Simulation summary

Task: estimate the DFT (PBEsol) result for Cd$_6$S$_2$SeTe$_3$ (space group Cm).
Answer: volume 29.9 Å³/atom

Task: estimate the r2SCAN meta-GGA result for LaPtAu$_2$ (space group C2/c) (uniaxially strained by +2.4% along [100], zero transverse strain).
Answer: mean distance to the nearest neighbour 2.831 Å, shortest distance from Pt to its first shell of neighbours 2.763 Å and longest distance from Pt to its first shell of neighbours 3.190 Å

Q: What does SevenNet-l3i5+D3(BJ) (machine-learned potential) give for Rb2LaInO4 (space group P2/m)?
A: The shear modulus (Hill average) is 37.17 GPa, the Young's modulus (Hill average) is 95.88 GPa, the Poisson's ratio (Hill average) is 0.290, the longitudinal speed of sound in a polycrystal is 4.667 km/s, the transverse speed of sound in a polycrystal is 2.540 km/s and the elastic Debye temperature is 324.3 K.

Task: estimate the HSE06+D3 result for PbZnTe$_2$ (space group R3m) (ε$_{biax}$ = +1% in the (0001) plane).
Answer: strain normal to the (0001) plane -0.922 %

Task: estimate the PBEsol+DMFT result for Co$_2$Pt$_3$ (space group R$\bar{3}$m).
Answer: largest lasting moment of a d shell in the paramagnet 1.277 μB, largest instantaneous moment of a d shell 1.801 μB and mass enhancement of the quasiparticles 2.533

Task: estimate the TASK result for CaInCl3 (space group R3m) (remark: doubtful).
Answer: hole mass (harmonic mean over directions) 3.014 m_e

Task: estimate the HSE06 hybrid DFT result for La$_{12}$PdAuIn$_4$ (space group P$\bar{6}$2m) (ε$_{biax}$ = -1.5% in the (0001) plane).
Answer: volume 32.0 Å³/atom

Q: What does PBEsol+D3 give for wurtzite indium monoantimonide (space group P6$_3$mc)?
A: The energy relative to the C2/m structure is -128.8 meV/atom.

Q: What does rev-vdW-DF2 give for Mo2V2STe7 (space group P3m1)?
A: The volume is 24.2 Å³/atom.

Task: estimate the SCAN result for NbWGe$_2$Si$_2$ (space group C2/m) (at p = 10 GPa).
Answer: calculated band gap 0.00 eV

Task: estimate the r2SCAN+D3(BJ) result for C$_6$H$_4$ClNO (space group P2$_1$) (ε$_{biax}$ = +1% in the (100) plane).
Answer: volume 11.7 Å³/atom

Task: estimate the CHGNet 0.3.0 (machine-learned potential) result for IrMn$_3$Ag$_2$ (space group Pm) ((001) biaxial strain, ε$_∥$ = -3%, ε$_⊥$ = 0) (remark: doubtful).
Answer: energy relative to the unstrained cell 20.66 meV/atom and mean in-plane stress, positive in tension -7.113 GPa